Computed values

monoclinic HfO2 (P21/c), S on O's site next to interstitial Cu, charge +2, spin 1/2, on the O site with 3 Hf at a mean 2.08 Å, about C1 symmetry, nucleus: Cu with 3 O at 1.91 to 1.95 Å, 1 S at 2.25 Å and 2 Hf at 2.60 to 2.61 Å, part of the defect and with the most spin | PBEsol on HSE06 geometries (remark: not checked against measurements) | ⁶³Cu quadrupole coupling constant CQ -14.6 MHz